{"compound": "ZrO2 with the monoclinic P21/c structure, Gd acceptors on 6.25% of the cation sublattice, O-site vacancies (1.56%) providing charge compensation", "system": "Zr30Gd2O63 SQS supercell, one configuration, matched to the polar phase's (111) plane at +2% biaxial strain, own lowest-energy orientation", "method": "r2SCAN+rVV10", "Z*(Gd), mean [e]": 3.98, "Z*(Zr), mean [e]": 5.29, "Z*(O), mean [e]": -2.64}
{"compound": "polar Pca2₁ Hf0.5Zr0.5O2 containing Gd on 12.5% of cation sites together with compensating O-site vacancies on 3.12% of O sites", "system": "(001) film, 0% biaxial strain, one Hf14Zr14Gd4O62 SQS", "method": "r2SCAN+rVV10", "Z*(Gd), mean [e]": 4.01, "Z*(Hf), mean [e]": 5.17, "Z*(Zr), mean [e]": 5.28, "Z*(O), mean [e]": -2.62}
{"compound": "HfO2 with the monoclinic P21/c structure, Gd acceptors on 6.25% of the cation sublattice, O-site vacancies (1.56%) providing charge compensation", "system": "Hf30Gd2O63 SQS supercell, one configuration, matched to the polar phase's (001) plane at +2% biaxial strain, own lowest-energy orientation", "method": "r2SCAN+rVV10", "Z*(Gd), mean [e]": 3.94, "Z*(Hf), mean [e]": 5.11, "Z*(O), mean [e]": -2.56}
{"compound": "polar Pca2₁ HfO2 containing Gd on 12.5% of cation sites together with compensating O-site vacancies on 3.12% of O sites", "system": "(111) film, -2% biaxial strain, one Hf28Gd4O62 SQS", "method": "r2SCAN+rVV10", "Z*(Gd), mean [e]": 4.00, "Z*(Hf), mean [e]": 5.14, "Z*(O), mean [e]": -2.58}